a-GaZnO (Ga:Zn = 1:5), Zn atom (bonded to 4 O; 2.97 Å from the defect) at interstitial H (charge -1; as H on metal; nearest metals Zn at 1.6 Å, Zn at 1.7 Å, Zn at 2.7 Å, Zn at 2.9 Å and Zn at 3.0 Å); LAK on r²SCAN geometries (remark: such values missed their lab check; a learned potential made the glass; usually not the lowest form at this charge; includes a lasting rearrangement of the glass); QCC C_Q for Zn-67: -16.1 MHz
amorphous In-Ga-Zn oxide (In:Ga:Zn = 1:3:6), Zn atom (bonded to 4 O; 3.91 Å from the defect) at an O vacancy holding two H (charge 0; as two H on metals; the missing O was bonded to 2 Ga and 1 Zn; nearest metals Ga at 1.8 Å, Ga at 1.9 Å, Zn at 2.5 Å, Ga at 2.6 Å and Zn at 3.2 Å); HSE06 on r²SCAN geometries (remark: such values missed their lab check; a learned potential made the glass); QCC C_Q for Zn-67: -24.4 MHz
amorphous Ga-Zn oxide (Ga:Zn = 1:2), Zn atom (bonded to 4 O; 3.73 Å from the defect) at an O vacancy with one H 3.9 Å away (charge -1; as H on metal; the missing O was bonded to 1 Ga and 3 Zn; the metals nearest to the vacant site are Zn at 1.5 Å, Zn at 1.6 Å, Zn at 1.8 Å, Zn at 2.0 Å and Zn at 3.3 Å); HSE06 on r²SCAN geometries (remark: such values missed their lab check; a learned potential made the glass; metals trap two of the electrons, and in HSE06 such forms are almost never as stable as charge +1); QCC C_Q for Zn-67: 12.3 MHz
amorphous In-Zn oxide (In:Zn = 1:3), Zn atom (bonded to 4 O; 2.44 Å from the defect) at interstitial H (charge -1; as H on metal; nearest metals Zn at 1.7 Å, Zn at 1.8 Å, Zn at 2.4 Å, Zn at 3.0 Å and Zn at 3.3 Å); LAK on r²SCAN geometries (remark: such values missed their lab check; a learned potential made the glass; it may ionize in a larger cell; usually not the lowest form at this charge); QCC C_Q for Zn-67: 16.3 MHz
a-InZnO (In:Zn = 1:2), Zn atom (bonded to 5 O; to 4 O without the defect; 3.15 Å from the defect) at an O vacancy (charge +2; the missing O was bonded to 1 In and 3 Zn; nearest metals Zn at 2.0 Å, Zn at 2.1 Å, Zn at 2.5 Å, In at 2.8 Å and In at 2.9 Å); r²SCAN (remark: such values missed their lab check; a learned potential made the glass; includes a lasting rearrangement of the glass); QCC C_Q for Zn-67: 14.4 MHz; electric field gradient asymmetry parameter: 0.71
a-InZnO (In:Zn = 1:5), Zn atom (bonded to 4 O at 1.88 to 2.03 Å), defect-free, quenched sample 4; LAK on r²SCAN geometries (remark: such values missed their lab check; a learned potential made the glass); QCC C_Q for Zn-67: 17.1 MHz
a-GaZnO (Ga:Zn = 1:1), Zn atom (bonded to 4 O; 3.38 Å from the defect) at an O vacancy holding two H (charge +2; as one H on metal and a hydroxyl; the missing O was bonded to 2 Ga and 1 Zn; nearest metals Ga at 1.8 Å, Zn at 2.2 Å, Ga at 2.9 Å, Zn at 3.1 Å and Ga at 3.2 Å); r²SCAN (remark: such values missed their lab check; a learned potential made the glass); QCC C_Q for Zn-67: -13.9 MHz; electric field gradient asymmetry parameter: 0.54
non-crystalline In–Ga–Zn oxide with [In]:[Ga]:[Zn] = 1:2:1, Zn atom (bonded to 4 O; 3.90 Å from the defect) at interstitial H (charge -1; as a hydroxyl; nearest metals In at 2.5 Å, Zn at 2.6 Å, In at 2.7 Å, In at 2.7 Å and Zn at 2.8 Å); LAK on r²SCAN geometries (remark: such values missed their lab check; a learned potential made the glass; it may ionize in a larger cell; metals trap two of the electrons, and in HSE06 such forms are almost never as stable as charge +1; includes a lasting rearrangement of the glass); QCC C_Q for Zn-67: 21.1 MHz
a-InZnO (In:Zn = 2:1), Zn atom (bonded to 4 O; 2.51 Å from the defect) at two interstitial H from a split H2 (charge 0; as one H on metal and a hydroxyl; the metals nearest to either H are Zn at 1.8 Å, In at 2.0 Å, Zn at 2.5 Å, In at 2.6 Å and In at 2.6 Å); HSE06 on r²SCAN geometries (remark: such values missed their lab check; a learned potential made the glass); QCC C_Q for Zn-67: 29.7 MHz
non-crystalline In–Ga–Zn oxide with [In]:[Ga]:[Zn] = 1:4:1, Zn atom (bonded to 4 O at 1.91 to 2.20 Å), defect-free, quenched sample 4; r²SCAN with semicore states (remark: such values missed their lab check; a learned potential made the glass); QCC C_Q for Zn-67: 33.2 MHz
non-crystalline In–Ga–Zn oxide with [In]:[Ga]:[Zn] = 4:1:1, Zn atom (bonded to 4 O; 3.68 Å from the defect) at an O vacancy with one H 4.0 Å away (charge -1; as H on metal; the missing O was bonded to 4 In; the metals nearest to the vacant site are In at 1.7 Å, In at 1.9 Å, In at 2.0 Å, Zn at 3.7 Å and Ga at 3.8 Å); LAK on r²SCAN geometries (remark: such values missed their lab check; a learned potential made the glass; metals trap two of the electrons, and in HSE06 such forms are almost never as stable as charge +1); QCC C_Q for Zn-67: -25.9 MHz
non-crystalline In–Ga–Zn oxide with [In]:[Ga]:[Zn] = 1:1:2, Zn atom (bonded to 4 O at 1.91 to 2.13 Å), defect-free, quenched sample 8; r²SCAN with semicore states (remark: such values missed their lab check; a learned potential made the glass); QCC C_Q for Zn-67: 25.4 MHz
non-crystalline InGaZnO4 formed by cooling at 3 kelvin per picosecond, Zn atom (bonded to 4 O; 3.12 Å from the defect) at interstitial H (charge +1; as a hydroxyl; nearest metals Ga at 2.4 Å, Zn at 2.5 Å, In at 2.6 Å, In at 3.1 Å and Zn at 3.1 Å); r²SCAN (remark: such values missed their lab check; a learned potential made the glass); QCC C_Q for Zn-67: 26.1 MHz; electric field gradient asymmetry parameter: 0.59
non-crystalline In–Ga–Zn oxide with [In]:[Ga]:[Zn] = 1:1:4, Zn atom (bonded to 4 O; 2.35 Å from the defect) at an O vacancy holding one H (charge -1; as H on metal; the missing O was bonded to 1 In and 2 Zn; nearest metals Zn at 1.6 Å, Zn at 1.8 Å, In at 1.8 Å, Zn at 2.8 Å and In at 2.9 Å); r²SCAN (remark: such values missed their lab check; a learned potential made the glass; metals trap two of the electrons, and in HSE06 such forms are almost never as stable as charge +1); QCC C_Q for Zn-67: 13.2 MHz; electric field gradient asymmetry parameter: 0.73
non-crystalline In–Ga–Zn oxide with [In]:[Ga]:[Zn] = 1:3:2, Zn atom (bonded to 5 O; 3.79 Å from the defect) at an O vacancy (charge 0; the missing O was bonded to 2 In, 1 Ga and 1 Zn; nearest metals In at 1.8 Å, Zn at 1.9 Å, In at 2.3 Å, Zn at 3.2 Å and Ga at 3.2 Å); LAK on r²SCAN geometries (remark: such values missed their lab check; a learned potential made the glass; includes a lasting rearrangement of the glass); QCC C_Q for Zn-67: 28.5 MHz
a-GaZnO (Ga:Zn = 2:1), Zn atom (bonded to 4 O; 3.79 Å from the defect) at interstitial H (charge -1; as H on metal; nearest metals Zn at 1.7 Å, Ga at 1.7 Å, Ga at 3.2 Å, Ga at 3.3 Å and Ga at 3.4 Å); LAK on r²SCAN geometries (remark: such values missed their lab check; a learned potential made the glass; usually not the lowest form at this charge; includes a lasting rearrangement of the glass); QCC C_Q for Zn-67: -17.3 MHz